CaF2-type NiSi2, ε_biax = +0.75% in the (001) plane by r²SCAN -> D(E) averaged from about 0.2 eV below to about 0.2 eV above E_F 0.272 states/eV per atom, mean magnitude of the group velocity on the Fermi surface 6.741 10⁵ m/s, E_strain 0.727 meV/atom, mean biaxial stress (tension positive) 1.052 GPa